- free-standing (001) slab of polar orthorhombic (Pca21) HfO₂ with 6 cation layers, polar axis c, 1×2 cell, with 2 × (OH⁻ added on the positive face and H⁺ added on the negative face), doped with 1 Si for Hf per 52 Å² cell, dopants in the outermost cation layer at the polarization's negative face: r2SCAN+rVV10 (remark: not checked against measurements; includes a lasting rearrangement of the host) dissolution energy of SiO2 (α-cristobalite) with formation of monoclinic HfO₂ -0.770 eV per Si